Calculated properties

Compound, Symmetry, System, Method, Remark, Result, expt.
single Ba impurity in carbon-doped silicon oxide (SiCOH) with 25% CH2 bridging, -, "charge 0, mean over cells' lowest sites", PBEsol on r2SCAN geometries, not checked against measurements; the glass is a bond-switching model, solution energy referenced to bulk Ba -0.10 eV; E_sol (ref. free Ba atom) -2.21 eV, -
am-In2O3, -, "O atom (bonded to 4 In at 2.06 to 2.26 Å), defect-free, quenched sample 2", r2SCAN with semicore states, such values missed their lab check; a learned potential made the glass, ¹⁷O quadrupole coupling constant (C_Q) -3.41 MHz, -
amorphous oxide with a metal composition of In:Ga:Zn = 1:3:6, -, "Zn atom (bonded to 4 O at 1.93 to 2.21 Å), defect-free, quenched sample 3", r²SCAN, such values missed their lab check; a learned potential made the glass, ⁶⁷Zn quadrupolar coupling constant C_Q 33.9 MHz; electric field gradient asymmetry parameter 0.24, -
"Si(111), with one H on each top Si atom, after replacing 5.2 H per nm² by F", -, 1.15 nm² cell, r2SCAN+rVV10, from a provisional projection, "initial-state average ICOHP of the back bonds to Si left unbroken, for surface Si that gains 1 added F neighbors -5.55 eV; average back-bond ICOHP to Si after surface modification (unbroken bonds, surface Si with 1 added F) -5.69 eV", -
bare Rh(111), -, "Co atom (bonded to 5 C; one of 2 alike) of intact adsorbed dicobalt hexacarbonyl tert-butylacetylene, coverage 1.01 per nm²", PBEsol ΔSCF on r2SCAN+rVV10 geometries, "not checked against measurements; at best metastable, as a reacted form is lower; less sure for a transition metal in a compound", "core-level Co 2p3/2 binding-energy shift (relative to Co bonded to 5 C and Co in gaseous CCTBA, after adding the adsorbate-free surface's work function) -2.03 eV", -
H-terminated Si(001)-(2×1) except at the reaction site, -, "reaction CH3* + H* → CH4(g) (recombinative desorption) at neighbouring atoms of two dimers in one row (Si-CH3 and Ge-H), 2.36 nm² cell", r2SCAN+rVV10, "not checked against measurements; a state with two lone dangling bonds may have a lower, spin-polarized form", "overall reaction energy, products separated 1.79 eV; reaction energy, final state = products on the surface before desorption 1.68 eV; desorption energy of the gaseous product 0.11 eV", -
dissociation step *CHC(C)O → *CCO + *CH on the (211) facet of Ir, -, -, rev-vdW-DF2, this method missed its lab check, energy barrier for the surface reaction from the adsorbed initial state 0.92 eV, -
"bare W(110) vs. methylated amorphous SiO2 standing in for SiOCH, σ(Si-CH3) = 2.8 nm⁻², σ(OH) = 1.4 nm⁻²", -, "initial uptake of bis(ethylcyclopentadienyl)ruthenium after the inhibitor butanal (100 Pa; a full layer wherever it stays), precursor at 10 Pa", transition-state theory on optB88-vdW//r2SCAN+rVV10 (no better than guessing on published processes), "r2SCAN+rVV10 missed its lab check on sticking probabilities; first steps on ideal surfaces, not a film's selectivity; one patch of a glass that a learned potential made; the limits are for a further step that takes 1 s or no time; the slab may have a lower form; this approach missed its lab check on selectivity; uptake on SiOCH may be too high; uptake on W(110) may be too high", "lower estimate of log10 of the relative uptake rate, W(110) vs. SiOCH, at T = 150 °C -6.3; upper limit of the common logarithm of the uptake rate on W(110) divided by that on SiOCH, 150 °C -2.6", -
amorphous Si3N4 with surface densities of 4.3 NH2 and 4.3 NH per nm², -, "reaction N-H* + Mo(MeCp)(CO)2(NO) → N-Mo(CO)2(NO)* + MeCpH (Mo(MeCp)(CO)2(NO) = dicarbonyl(methylcyclopentadienyl)(nitrosyl)molybdenum) at a full inhibitor layer of acetylacetone (enol) (bound by Hacac + NH2* → C5H7O2* + NH3; 3.4 per nm²), 1.16 nm² cell, gas at 10 Pa", transition-state theory on optB88-vdW//r2SCAN+rVV10, "not checked against measurements; from a constrained structure, not a true saddle; its edge-sharing tetrahedra may be unusually reactive; one patch of a glass that a learned potential made; the final products' energy is unknown; the slab has a lower form; with estimated vibrations", "log10 of the site-normalized net reaction rate in s⁻¹ at 150 °C, with competing channels neglected -61.4; log10 of the site-normalized net reaction rate in s⁻¹ at 250 °C, with competing channels neglected -50.1; log10 of the site-normalized net reaction rate in s⁻¹ at 350 °C, with competing channels neglected -42.4", -
Si-terminated hexagonal MoSi2(10-11) with adsorbed CH2NH, -, -, detailed balance with unit sticking on optB88-vdW//rev-vdW-DF2, the same calculation in rev-vdW-DF2 missed its lab check on binding energies, log10 of the thermal desorption rate constant k_des in s⁻¹ at 200 °C -3.4; log10 of the thermal desorption rate constant k_des in s⁻¹ at 300 °C 0.4; log10 of the thermal desorption rate constant k_des in s⁻¹ at 400 °C 3.0, -
Al(NMe2)3 adsorbed on bare W(110), -, "coverage 0.88 per nm², intact", r2SCAN+rVV10, -, "min. d(Al–W), adsorbate Al to surface W 2.65 angstrom; min. d(N–W), adsorbate N to surface W 2.37 angstrom; largest change in d(Al–N) from the free to the adsorbed molecule 0.141 angstrom; largest change in d(C–N) from the free to the adsorbed molecule 0.027 angstrom", -
non-crystalline Ga-Zn oxide of metal composition Ga:Zn = 5:1, -, "Ga atom (neighbours O at 1.90, 1.91, 1.94 and 1.95 Å; nearest metal Ga at 2.66 Å; 2.36 Å from the defect) at an O vacancy (charge +1; the missing O was bonded to 3 Ga; nearest metals Ga at 1.9 Å, Ga at 2.1 Å, Ga at 2.4 Å, Ga at 2.4 Å and Ga at 3.2 Å)", HSE06 on r2SCAN geometries, not checked against measurements; a learned potential made the glass; this method's Ga and In couplings were 30 to 70% too small in two measured radicals; the isotropic part lacks core polarization; this form is never the stable one in HSE06, ⁶⁹Ga isotropic hyperfine coupling constant 995 MHz; principal ⁶⁹Ga hyperfine coupling constant of smallest magnitude 947 MHz; intermediate-magnitude principal value of the ⁶⁹Ga hyperfine tensor 951 MHz; largest-magnitude ⁶⁹Ga A-tensor principal component 1088 MHz, -
the gas-phase reaction V(NtBu)(OtBu)3 → V(NtBu)(OtBu)2 + OtBu, -, -, a collision-limit estimate on PBE0-D3(BJ), not checked against measurements, log10 of an upper bound on the high-pressure rate constant in s⁻¹ at 200 °C -15.8; log10 of an upper bound on the high-pressure rate constant in s⁻¹ at 300 °C -9.3; log10 of an upper bound on the high-pressure rate constant in s⁻¹ at 400 °C -4.7, -
amorphous oxide with a metal composition of In:Ga:Zn = 1:3:2, -, "Ga atom (bonded to 4 O; 3.58 Å from the defect) at interstitial H (charge -1; as H on metal; nearest metals In at 1.8 Å, Zn at 2.2 Å, Zn at 2.9 Å, Zn at 2.9 Å and Ga at 3.1 Å)", r²SCAN, "not checked against measurements; a learned potential made the glass; usually not the lowest form at this charge; includes a lasting rearrangement of the glass; without the cell's charged background, about 0.2 eV higher per unit of positive charge; with the core hole its sign may differ", "ΔE_B(Ga 1s, initial state) with respect to the pristine-film Ga average 0.07 eV; defect-induced initial-state shift in the Ga 1s binding energy of the same atom 0.05 eV", -
Pd2Si, P-62m, "(10-11) surface, outer planes as cut: Si/PdSi/Si/Pd at depths of 0.0/0.5/1.0/1.2 Å", rev-vdW-DF2, not checked against measurements, WF 4.9 eV, Pd2Si (P-62m): work function 5.1 eV (approximate mid-value of reported values)
bare Mo(110) surface, -, "MoOCl4 adsorbed on a full inhibitor layer of aniline (bound by aniline → C6H6N* + ½ H2; 2.6 per nm²), less one molecule per cell,, 1.54 nm² cell, gas at 10 Pa", transition-state theory on rev-vdW-DF2//r2SCAN+rVV10, not checked against measurements; with estimated vibrations, "log10 of the equilibrium fractional coverage by the intact molecule at 400 °C, ignoring reactions 0.0", -